Calculated properties

r²SCAN+rVV10 predicts that β-Si₃N₄(101̄0) with 6.0 × 10¹⁴ Cl atoms/cm² adsorbed on the previously clean surface (1.32 nm^2 surface supercell) (remark: a rebuilt layer, which a real surface needn't reach; from a provisional projection) has a baseline mean ICOHP per surviving N–Si back bond, prior to modification, surface N that goes on to bond 1 added Cl of -10.63 eV and a mean ICOHP per intact N–Si back bond in the modified surface, surface N carrying 1 added Cl of -8.05 eV.

RPBE//rev-vdW-DF2 predicts that the reaction Ru(C2H5)Cp(CO)2* + H* → Ru(C2H5)(CO)2* + CpH* on Ru(10-15) (remark: this method puts whole depositions too far uphill) has a reaction energy E_rxn, non-interacting separate adsorbates of -1.69 eV.

DFT-r2SCAN predicts that θ-CuAl₂ (r2SCAN-optimized geometry) has an areal ballistic conductance for transport normal to the (001) plane of 1.10 ×10¹⁵ S/m², an areal ballistic conductance for transport normal to the (100) plane of 0.931 ×10¹⁵ S/m², an areal ballistic conductance for transport normal to the (110) plane of 0.894 ×10¹⁵ S/m², an areal ballistic conductance for transport normal to the (101) plane of 0.976 ×10¹⁵ S/m² and an areal ballistic conductance for transport normal to the (111) plane of 0.969 ×10¹⁵ S/m².

binary-encounter-Bethe (BEB) theory on Hartree-Fock orbitals with an ωB97M-V threshold gives gaseous GaH2Ph (name: dihydrido(phenyl)gallium) (remark: not checked against measurements) a 70 eV total electron ionisation (EI) cross-section of 16.1 Å², a 100 eV total electron ionisation (EI) cross-section of 15.7 Å², a 200 eV total electron ionisation (EI) cross-section of 12.5 Å², a 500 eV total electron ionisation (EI) cross-section of 7.47 Å² and a 1000 eV total electron ionisation (EI) cross-section of 4.61 Å².

scalar-relativistic LDA predicts that an isolated system of one neutral manganese atom and one neutral thallium atom (lowest electronic state obtained, classical binary collision, repulsive part of the potential only, energy in the centre-of-mass frame) (remark: not checked against measurements) has an elastic momentum-transfer cross section Qm at 100 eV of 4.73 Å², an elastic momentum-transfer cross section Qm at 300 eV of 2.93 Å², an elastic momentum-transfer cross section Qm at 1000 eV of 1.63 Å² and an elastic momentum-transfer cross section Qm at 3000 eV of 0.896 Å².

DFT-r2SCAN predicts that a self-supporting film (orientation (110), thickness 0.94 nm) of Ta in Im3̄m (4 ML, T = 300 K, I ∥ [11̄1̄], atomic-sphere projection) has a proportion of the total ballistic conductance G_bal in atomic plane 1, counting from the top of 29.5 % and a proportion of the total ballistic conductance G_bal in atomic plane 2, counting from the top of 20.5 %.

DD-PBE0 on HSE06 geometries predicts that the point defect Niᵢ in m-HfO₂ (charge +1, spin 1/2, about Ci symmetry, nucleus: O with 1 Ni at 1.98 Å and 3 Hf at 2.09 to 2.17 Å, 1.98 Å from the atom with the most spin, mean of 2 alike) has a ¹⁷O Fermi contact term of -25.9 MHz, a ¹⁷O dipolar hyperfine coupling T (A∥ = a_iso + 2T) of -6.96 MHz, a ¹⁷O CQ of -1.90 MHz and a local spin population from Voronoi analysis of 0.033 electrons.

r²SCAN+SOC + Boltzmann transport with a constant relaxation time predicts that MgAuGa in P6̄2m (r2SCAN-optimized geometry) (remark: the same calculation in r2SCAN missed its lab check on Hall coefficients for a constant mean free path; the mean Hall coefficient's sign depends on the scattering that is assumed) has an initial slope dρ_H/dB of the ordinary Hall resistivity for B ∥ a at 295 K (negative if electron-like) of 0.865 ×10⁻¹⁰ m³/C, an ordinary Hall coefficient R0 in the low-field limit (T = 295 K, H ∥ c, negative for electrons) of 4.44 ×10⁻¹⁰ m³/C and an ordinary Hall effect (OHE) coefficient averaged over orientations at 295 K (weak field, negative for electrons) of 2.06 ×10⁻¹⁰ m³/C.

harmonic transition-state theory on rev-vdW-DF2 gives the reaction MoCp(CO)2* → Mo(CO)2* + (Cp)* on Mo(110) precovered with 11.4 O per nm² (cell cross-section 1.75 nm^2) (remark: this method missed its lab check on clean surfaces' barriers; the layer rearranges into a higher form than its reference, and a lower one may exist; the layer has a lower arrangement that the search missed; the barrier may be far too high, as the path may not begin at the reactant's lowest pose) a log₁₀(k_−1/s⁻¹), reverse step, per site with θ = 1 for each reacting adsorbate, T = 300 °C of -5.4.

DFT-PBEsol gives antipolar o-Hf₀.₅Zr₀.₅O₂ (Pbca) with 6.25% of cation sites occupied by In and 6.25% by Ta (stress-free, Hf₁₄Zr₁₄In₂Ta₂O₆₄ SQS supercell, one configuration) (remark: not checked against measurements) a pseudocubic short-axis length of 5.003 Å, a bpc (apc ≤ bpc ≤ cpc) of 5.059 Å and a longest cell edge in the pseudocubic setting of 5.228 Å.

DFT-r2SCAN gives the point defect Hg_Ga in InGaZnO₄ in P2/m (cation-ordered phase, lowest-total-energy configuration at each defect charge) (remark: not checked against measurements) a minimum principal component of the elastic dipole tensor, charge state -1, Fermi level at the valence band maximum (positive for expansion) of 10.8 eV, an elastic dipole tensor, middle principal component, q = -1, EF at VBM, positive if the defect expands the lattice of 13.9 eV and a maximum principal elastic dipole, charge -1, EF − E_VBM = 0 (positive for expansion) of 16.8 eV.

PBE0-D3(BJ)//ωB97X-D3(BJ) predicts that an intermediate in the gas-phase exchange of ligands between HfF₄ and AlH(CH₃)₂ to give HfHF₃ and Al(CH₃)₂F (spin singlet, original and newly formed bonds coexisting) (remark: not checked against measurements) has a ΔH_298 with respect to the isolated reactants of -119.4 kJ/mol.

r²SCAN+rVV10 predicts that SiBr4 adsorbed on Si(100)-(2×1), with one OH and one H on each dimer, and every OH on the same side of the row (coverage 0.85 per nm², intact) has an energy cost of deforming the surface to its adsorbed geometry of 0.04 eV, an adsorbate deformation energy of 0.01 eV, an interaction energy of adsorbate and substrate frozen in their adsorbed geometries of -0.51 eV, an E_ads,nl (nonlocal dispersion part of the adsorption energy) of -0.31 eV, an adsorption-induced change in zero-point energy of 0.01 eV and a harmonic wavenumber of the highest-frequency adsorbate mode of 487 cm^-1.

transition-state theory on optB88-vdW//r²SCAN+rVV10 gives trimethylaluminium adsorbed on a full inhibitor layer of butanethiol (bound by BuSH → C4H9* + S* + ½ H2; 2.7 per nm²) on W (110), bare (at a gas pressure of 10 Pa, in a 1.48 nm² simulation cell) (remark: not checked against measurements; with estimated vibrations) a log10 θeq of the intact molecule at 250 °C, neglecting reactions of -4.9.

RPBE//r²SCAN+rVV10 predicts that the reaction Al* + 3 F* + CH4(g) → Al vacancy + AlF2(CH3)(g) + HF(g) at a top Al atom (originally bonded to 5 F) on α-phase AlF₃(112̄0) (1.39 nm^2 surface supercell) (remark: r2SCAN+rVV10 missed its lab check on which materials etch) has a net reaction energy per atom removed of 3.87 eV.

ωB97X-D3(BJ) gives the transition state of the gas-phase reaction CH3C(O)OH + cyclo[OSiH2OSiH2OSiH2OSiH2] → CH3C(O)OSiH2OSiH2OSiH2OSiH2OH (singlet path; second reactant: a molecular model of a siloxane ring of four Si; surface modeled: silica) a bond-forming Si···O distance of 1.80 Å and a Si–O Mayer bond order (forming bond) of 0.77.

PBEsol ΔSCF on r²SCAN+rVV10 geometries predicts that a C atom (in C9H24HfN3; bonded to 2 H, N and C; C-N 1.46 Å, C-C 1.52 Å) of the adsorbed product of the step Hf(NEtMe)4 → Hf(NEtMe)3* + NEtMe* on bare alpha-Al₂O₃ (0001) (at a coverage of 0.73/nm²) (remark: its lab check passed, but had no case like this; the product may have lower forms) has a C 1s core ionization energy (relative to the vacuum level of the surface with no adsorbate, calibrated using one experimental peak) of 290.02 eV.

DFT-r2SCAN gives an O atom (bonded to 2 Ga and 1 Zn; 2.73 Å from the defect) at an O vacancy holding two H (charge 0; as two H on metals; the missing O was bonded to 2 Ga and 1 Zn; nearest metals Zn at 1.9 Å, Ga at 1.9 Å, Ga at 2.1 Å, Ga at 3.0 Å and Ga at 3.1 Å) in amorphous In-Ga-Zn oxide (In:Ga:Zn = 1:1:4) (remark: such values missed their lab check; a learned potential made the glass; includes a lasting rearrangement of the glass) a ¹⁷O NMR quadrupolar coupling parameter C_Q of 5.49 MHz and an asymmetry parameter η of the electric field gradient tensor of 0.45.

r²SCAN with HSE06 band edges predicts that Fe on Hf's site in HfZrO4 in Cmmm (in the growth that favours it most, with chemical potentials relative to the elements of -2.59 eV for Fe and -9.21 eV for Hf) (remark: the host itself is unstable; the chemical potentials are unsure; not checked against measurements) has a defect formation energy of the +1 charge state for EF at the valence band edge of 0.67 eV, a defect formation energy of the 0 charge state for EF at the valence band edge of 1.74 eV, a defect formation energy of the -1 charge state for EF at the valence band edge of 2.94 eV, a defect formation energy of the -2 charge state for EF at the valence band edge of 6.31 eV, a defect formation energy of the -3 charge state for EF at the valence band edge of 11.45 eV and a formation energy with the Fermi level at midgap of 0.29 eV.

r²SCAN+rVV10 predicts that the reaction HBr(g) → HBr(surface, split or whole) on siloxane-bridged α-quartz SiO₂(0001) with 3.5 HBr/nm² adsorbed on the bare surface (1.44 nm^2 surface supercell) (remark: not checked against measurements; a rebuilt layer, which a real surface needn't reach) has an average reaction energy from zero to this coverage of -0.70 eV and a ΔEr averaged over the coverage interval starting at 2.8 nm⁻² and ending at this coverage of -1.07 eV.

ωB97X-D3(BJ) predicts that gaseous Ru(EtCp)I has an electric dipole magnitude of 4.67 D.

PBE0-D3(BJ) predicts that gaseous Ta(NEt)H3 has a R(Ta-N), central atom-ligand of 1.733 Å, a R(Ta-H), central atom-ligand of 1.780 Å, an intrinsic atomic orbital (IAO) charge of the central Ta atom of 1.16 e and a QTAIM charge on the central Ta of 2.24 e.

ωB97M(2)//PBE0-D3(BJ) gives the gas-phase reaction Rh(Me-amd)3 + NH3 → Rh(NH2)(Me-amd)2 + HMe-amd (Me-amd: N,N'-dimethylacetamidinato) (remark: not checked against measurements) a reaction enthalpy at 298 K of 125.8 kJ/mol.

PBE0-D3(BJ)//ωB97X-D3(BJ) gives the gas-phase dissociation ZrCp(OH)2 → Zr(OH)2 + Cp (remark: not checked against measurements; a ground state's spin is unsure) a BDE(0 K) of 4.52 eV.

DFT-PBEsol predicts that grain boundary diffusion of Pd along the Σ5 (310)[001] symmetric tilt grain boundary in fcc Au (remark: the same calculation in r2SCAN missed its lab check; may depend on the cell's width) has an E_seg relative to the most stable bulk Au site (negative = bound) of 0.03 eV.

binary-encounter-Bethe (BEB) theory on Hartree-Fock orbitals with an ωB97M-V threshold gives gaseous GeEt3Cl (name: chlorotriethylgermane) (remark: not checked against measurements) a peak total electron-impact ionisation cross-section of 23.0 Å² and an electron energy E_max at peak ionization cross section of 72 eV.

ωB97M-V/SMD//B3LYP-D4 predicts that water-solvated SiF₃-GeH₃ (initial state, bond at the dash not yet attacked) has a Si–Ge(leaving group) Wiberg bond index of 0.94, an IAO atomic charge at the Si centre of 1.71 e, an IAO charge q(Ge) of the leaving atom of 0.20 e, a highest occupied orbital eigenvalue εH of -11.028 eV and a LUMO energy level (E_LUMO, potentially a diffuse state) of 0.856 eV.

transition-state theory on HSE06-D3(BJ)//r²SCAN+rVV10 gives the reaction Cl* + H* → HCl(g) (recombinative desorption) at neighbouring atoms of two dimers in one row (Ge-Cl and Ge-H) on otherwise clean Ge(001)-2×1, strained by −3.0% in its plane (2.41 nm² cell) (remark: r2SCAN+rVV10 missed its lab check on barriers; a state with two lone dangling bonds may have a lower, spin-polarized form; the products lie above the transition state) a log10 of the rate coefficient for crossing the barrier, in s⁻¹, at 300 °C of 2.0, a log10 of the rate coefficient for crossing the barrier, in s⁻¹, at 400 °C of 3.6 and a log10 of the rate coefficient for crossing the barrier, in s⁻¹, at 500 °C of 4.8.

r²SCAN with HSE06 band edges predicts that the point defect Bi_Si in zinc-blende Ge₀.₅Si₀.₅ (atoms exchanged with reservoirs of the pure elements) (remark: not checked against measurements) has a formation energy with the Fermi level at midgap of 1.32 eV and a most stable charge state with the Fermi level at midgap of 1 e.

PBE0-D3(BJ) on r²SCAN+rVV10 geometries gives the reaction Si-O + HF → Si-F + H-O of one molecule with one Si-O bond in Al₂SiO₅ (amorphous) (for one 1.72 Å Si–O bond chosen for a low-energy transition state, attacked Si bonded to 5 O, leaving O bonded to 1 Si and 2 Al at 98° and 132° to that bond) (remark: a learned potential made the glass) a calculated Γ-point band gap of the cell before the molecule is introduced of 6.47 eV.

PBE0-D3(BJ)//ωB97X-D3(BJ) gives the gas-phase dissociative ionization e⁻ + SnMe(OH)2 → SnMe(OH) + OH⁺ + 2 e⁻ (remark: not checked against measurements) a thermochemical threshold at 0 K of 15.36 eV.

LC-ωPBE-D3(BJ)/SMD//B3LYP-D4 with no outer waters gives the aqueous equilibrium [Ga(H2O)6]³⁺ + CN⁻ ⇌ [Ga(CN)(H2O)5]²⁺ + H2O (ligand, in any protonation state: cyanide) (remark: the same calculation in ωB97M-V/SMD missed its lab check; the method's mean absolute error on like measurements is 8.8 log units) a log10 of the association constant at 25 °C of 15.1.